crystal; symmetry; theory; calculated Eg^dir [eV]
Ca2TeSO8; P-4m2; HSE; 5.155